| Formula | Symmetry | System | Theory | Remark | Result |
|---|---|---|---|---|---|
| KF (potassium fluoride) | Fm3̄m, no. 225 | neutral F vacancy (V(F)), supercell size: 32 atoms | rVV10 | - | total spin moment per cell 0.985 Bohr magnetons; maximum site-projected spin moment 0.018 Bohr magnetons |
| CdCr₂S₄ (cadmium thiochromite) | I4₁/amd, no. 141 | Ga on the Cd site (Ga(Cd)), substitution level 1/4 | optB88-vdW | doubtful: the moment doesn't fit the electron count, so bands are partly filled on this k-mesh | total spin moment per cell 23.16 Bohr magnetons; maximum site-projected spin moment 3.008 Bohr magnetons |
| ordered Ge₀.₁₂₅Si₀.₈₇₅ | Pm, no. 6 | neutral Ge vacancy (V(Ge)), supercell size: 32 atoms | LAK | doubtful | total spin moment per cell 1.979 Bohr magnetons |
| γ-copper monobromide | - | Ni on the Cu site (Ni(Cu)), substitution level 1/16 | optB88-vdW | - | total spin moment per cell 1 Bohr magnetons; maximum site-projected spin moment 0.791 Bohr magnetons |
| ordered KTa₀.₅Nb₀.₅O₃ | Fm3̄m, no. 225 | Mo on the Ta site (Mo(Ta)), substitution level 1/4 | PBE+U | doubtful | total spin moment per cell 0.297 Bohr magnetons; maximum site-projected spin moment 0.144 Bohr magnetons |
| Mg₂SiO₄ (dimagnesium silicate) | P3̄m1, no. 164 | N on the O site (N(O)) (site 2 of 2), with 12.5% nitrogen | r2SCAN | - | total spin moment per cell 1 Bohr magnetons; maximum site-projected spin moment 0.543 Bohr magnetons |
| ordered Sc₀.₅Al₀.₅N | R3̄m, no. 166 | neutral Al vacancy (V(Al)), supercell size: 28 atoms | PBEsol | doubtful | total spin moment per cell 0.183 Bohr magnetons; maximum site-projected spin moment 0.021 Bohr magnetons |
| ordered Al₀.₂₅In₀.₇₅Se | - | Sn on the In site (Sn(In)) (site 2 of 3) in a sheet, substitution level 1/9 | r2SCAN | - | total spin moment per cell 1 Bohr magnetons; maximum site-projected spin moment 0.113 Bohr magnetons |
| ordered W₀.₅Mo₀.₅Se₂ | P6̄m2, no. 187 | neutral Li interstitial (Liᵢ), supercell size: 24 atoms | rVV10 | doubtful | total spin moment per cell 0.299 Bohr magnetons; maximum site-projected spin moment 0.094 Bohr magnetons |
| ordered Ga₀.₂₅Al₀.₇₅P₀.₇₅As₀.₂₅ | Pmm2, no. 25 | neutral antisite Al on the P sublattice (Al(P)) (site 3 of 3), supercell size: 32 atoms | PBE | doubtful: the moment doesn't fit the electron count, so bands are partly filled on this k-mesh | total spin moment per cell 1.256 Bohr magnetons; maximum site-projected spin moment 0.103 Bohr magnetons |
| ordered Ga₀.₅Al₀.₅N | P3m1, no. 156 | neutral Ga self-interstitial (Gaᵢ), supercell size: 36 atoms | LDA | - | total spin moment per cell 1 Bohr magnetons; maximum site-projected spin moment 0.217 Bohr magnetons |
| CdZn₅O₆ | Pmm2, no. 25 | neutral Zn vacancy (V(Zn)) (site 2 of 3), supercell size: 24 atoms | PBE | doubtful: the moment doesn't fit the electron count, so bands are partly filled on this k-mesh | total spin moment per cell 1.88 Bohr magnetons; maximum site-projected spin moment 0.301 Bohr magnetons |
| HgZnS2 | P3m1 | Ag substituting for Hg (site 1 of 2), 1 in 8 | HSE06 | doubtful | total spin moment per cell 0.000 Bohr magnetons; maximum site-projected spin moment 0.000 Bohr magnetons |
| Mg₃Zn₄O₇ | R3m, no. 160 | neutral Zn vacancy (V(Zn)) (site 1 of 4), supercell size: 42 atoms | PBEsol | - | total spin moment per cell 1.982 Bohr magnetons; maximum site-projected spin moment 0.333 Bohr magnetons |
| InMnO3 | P63/mmc | Sn substituting for Mn, 25% Sn | r2SCAN | not the ground state | total spin moment per cell 12.29 Bohr magnetons; maximum site-projected spin moment 3.307 Bohr magnetons |
| ordered Ge₀.₂₅Si₀.₇₅O₂ | Cmmm, no. 65 | Bi on the Si site (Bi(Si)) (site 1 of 2), substitution level 1/12 | r2SCAN | - | total spin moment per cell 1 Bohr magnetons; maximum site-projected spin moment 0.215 Bohr magnetons |